Calculated properties

With r²SCAN, we obtain for AuPdSi2Y (I-4m2) an EFG Vzz (Au) of -3.47 ×10²¹ V/m², an EFG asymmetry parameter η at the Au site of 0.00, an absolute value of eQV_zz/h at the gold nucleus of 45.9 MHz, a position of the highest-frequency peak in the gold NQR spectrum of 23.0 MHz and an EFG asymmetry parameter η at the Si site of 0.80.
Calculations on I on O's site in amorphous SiO2 (mean over sites) with HSE (remark: this method missed its lab check; a learned potential made the glass; HSE06 spreads holes too much in silica) yield a vertical level position in the gap measured from EV, charge change +1 to 0 of 7.07 eV, a vertical charge transition level below the CBM, charge +1 to 0 of 0.43 eV, a vertical level position in the gap measured from EV, charge change -1 to 0 of 3.06 eV and a vertical charge transition level below the CBM, charge -1 to 0 of 4.43 eV.
Calculations on W replacing Nb in Ba2Nb2O7 (Cmc2_1) (Wyckoff position 4a at (0, 0.34, 0.45), chemical potentials most favourable to the defect) with r2SCAN with HSE06 band edges (remark: further charges may be stable) yield a formation energy with the Fermi level at midgap of -0.96 eV.
Calculations on Ba2Br8CeRb (P2/m) with HSE yield a max. abs. magnetic moment per Ce atom (within atomic spheres) of 0.99 Bohr magnetons.
With r2SCAN + spin-orbit coupling, we obtain for Fe5Rh (P4/mmm) an anisotropy constant K of 0.036 MJ/m³ and a magnetic anisotropy energy (MAE) of 0.0033 meV per magnetic atom.
Calculations on a Ge vacancy in cubic indium digermanate with r2SCAN with HSE06 band edges yield a number of unpaired electrons per defect of charge +4 of 2.
Calculations on hole-type charge carriers in C3H11AlOSi (C2/c) with r2SCAN + spin-orbit coupling (remark: The holes are so heavy that they may hop rather than move in bands, which the calculation assumes) yield a maximum S²σ/τ at 300 K of 9.7 ×10¹⁰ W/(m K² s), a maximum S²σ/τ at 600 K of 15 ×10¹⁰ W/(m K² s) and a maximum S²σ/τ at 900 K of 15 ×10¹⁰ W/(m K² s).
Calculations on As3Mg2PSn2 (C2) with r2SCAN+rVV10 yield a √⟨u²⟩ per Cartesian component for Mg at 298 K of 0.119 angstrom, a √⟨u²⟩ per Cartesian component for Sn at 298 K of 0.102 angstrom, a √⟨u²⟩ per Cartesian component for As at 298 K of 0.105 angstrom and a √⟨u²⟩ per Cartesian component for P at 298 K of 0.103 angstrom.
Calculations on La2Si4Zr3 (P2_1/c) with r²SCAN yield an elastic constant C46 of -0.8 GPa.
Calculations on Au3Lu3Sb4 (I-43d) with r²SCAN yield an absolute value of eQV_zz/h at the gold nucleus of 27.0 MHz and a position of the highest-frequency peak in the gold NQR spectrum of 13.5 MHz.
With r²SCAN, we obtain for CuO6PtW (Pc) a √⟨u²⟩ per Cartesian component for Cu at 298 K of 0.070 angstrom, a √⟨u²⟩ per Cartesian component for Pt at 298 K of 0.053 angstrom, a √⟨u²⟩ per Cartesian component for W at 298 K of 0.054 angstrom and a √⟨u²⟩ per Cartesian component for O at 298 K of 0.078 angstrom.
With r²SCAN, we obtain for B2K2S7 (C2/c) an effective mass of the electron polaron of 2.4 m_e and an effective mass of the hole polaron of 7.0 m_e.
Calculations on the 189Os Mössbauer parameters of BaCoO6Os (P312) with r²SCAN yield a quadrupole coupling eQV_zz at the Os site of -14.81 mm/s, an EFG Vzz (Os) of -20.8 ×10²¹ V/m² and an EFG asymmetry parameter η at the Os site of 0.04.
With r2SCAN with HSE06 band edges, we obtain for an Y interstitial in yttrium cyanamide (Y2(CN2)3) (C2/m) a number of unpaired electrons per defect of charge +1 of 2.
With r2SCAN with HSE06 band edges, we obtain for a Ru interstitial in tetragonal lead(II) titanate (under the most favorable growth conditions for the defect) (remark: further charges may be stable) a defect formation energy ΔHD,q (q = +4, EF = EV) of -1.63 eV, a defect formation energy ΔHD,q (q = +3, EF = EV) of -0.87 eV and a defect formation energy ΔHD,q (q = +2, EF = EV) of 0.15 eV.
With r²SCAN, we obtain for the 193Ir Mössbauer spectrum of Ba8IrPt2In (P2/m) a ΔEQ(Ir) of -0.79 mm/s, an EFG Vzz (Ir) of -4.56 ×10²¹ V/m² and an EFG asymmetry parameter η at the Ir site of 0.87.
Calculations on Cs4I13OsPr6 (C2/m) with r2SCAN+rVV10 yield a M_tot (excl. 4f) of 0.00 μB per formula unit.
Calculations on electrons as charge carriers in LiO4SiY (P2_1/c) with r2SCAN + spin-orbit coupling yield a 300 K Seebeck coefficient when doped to 1e+21 carriers per cubic centimeter of -13 μV/K.
Calculations on Co3CrZr2 (R-3m) with r2SCAN + spin-orbit coupling yield a Zr orbital moment for magnetization along the c axis of -0.020 Bohr magnetons, an orbital moment of Zr for a-axis magnetisation of -0.018 Bohr magnetons and an orbital moment of Cr for a-axis magnetisation of -0.007 Bohr magnetons.
Calculations on electrons as charge carriers in Ba3InS6Y (R-3c) with HSE06 + spin-orbit coupling yield a (PF/τ)_max (300 K, abs(S) ≥ 100 μV/K) of 9.1 ×10¹⁰ W/(m K² s).
With r2SCAN + spin-orbit coupling, we obtain for La2Mn3RhP4 (P-4m2) a Rh orbital moment for magnetization along the c axis of 0.002 Bohr magnetons.
With r2SCAN+rVV10 with HSE06 band edges, we obtain for Gd replacing Hf in HfSe3Tl2 (P2_1/m) (under the most favorable growth conditions for the defect) a defect formation energy ΔHD,q (q = 0, EF = EV) of 0.11 eV and a defect formation energy ΔHD,q (q = -1, EF = EV) of 0.12 eV.
Calculations on holes in Ca(HF2)2 (Fddd) with HSE06 + spin-orbit coupling (remark: The holes are so heavy that they may hop rather than move in bands, which the calculation assumes) yield a 300 K Seebeck coefficient when doped to 1e+18 carriers per cubic centimeter of 742 μV/K, a 300 K Seebeck coefficient when doped to 1e+19 carriers per cubic centimeter of 544 μV/K, a 300 K Seebeck coefficient when doped to 1e+20 carriers per cubic centimeter of 348 μV/K and a 300 K Seebeck coefficient when doped to 1e+21 carriers per cubic centimeter of 175 μV/K.
Calculations on Cl2F5Np (P-1) with r2SCAN+rVV10 shifted to the HSE06 gap yield a RI at 589 nm (vibration direction 20° from b) of 1.67, a refractive index at 589 nm for light polarized nearly perpendicular to the ab plane of 1.70 and a n (λ = 589 nm, E at 10° to a) of 2.01.
With r2SCAN + spin-orbit coupling, we obtain for Rb2GdInO4 (P-3m1) an orbital moment of Gd for a-axis magnetisation of 0.016 Bohr magnetons and a Gd orbital magnetic moment (spin quantization axis along [0.08 0.15 1]) of 0.018 Bohr magnetons.
Calculations on holes in Ca3Pb (Pm-3m) with HSE06 + spin-orbit coupling yield a 300 K Seebeck coefficient when doped to 1e+18 carriers per cubic centimeter of -19 μV/K, a 300 K Seebeck coefficient when doped to 1e+19 carriers per cubic centimeter of -18 μV/K, a 300 K Seebeck coefficient when doped to 1e+20 carriers per cubic centimeter of -7 μV/K and a 300 K Seebeck coefficient when doped to 1e+21 carriers per cubic centimeter of 34 μV/K.
Calculations on CdMgSe2 (P-4m2) with r2SCAN+rVV10 and r2SCAN yield an effective mass of the hole polaron of 1.1 m_e.
Calculations on the 193Ir Mössbauer parameters of CaIrSi2 (Cmcm) with r²SCAN yield a ΔEQ(Ir) of 2.84 mm/s, an EFG Vzz (Ir) of 17.2 ×10²¹ V/m² and an EFG asymmetry parameter η at the Ir site of 0.67.
Calculations on N2Sc3 (R-3m) with r²SCAN yield a number of electrons per f.u. not assigned to any atom of 0.25.
With r²SCAN, we obtain for the 197Au Mössbauer parameters of AuIr2Zn4 (Cmmm) a ΔEQ(Au) of 3.63 mm/s, an EFG Vzz (Au) of 34.2 ×10²¹ V/m² and an EFG asymmetry parameter η at the Au site of 0.06.
Calculations on Ti replacing Al in YAG (yttrium aluminium garnet) (position 16a, x/a = 0, y/b = 0, z/c = 0) with DD-RSH-CAM (remark: this method failed its lab check on such levels) yield an acceptor level (0/-) below Ec of 0.77 eV.
Calculations on Ti vacancy in In2TiO5 (Pnma) with HSE yield a transition level (4+/3+) above Ev of 0.53 eV.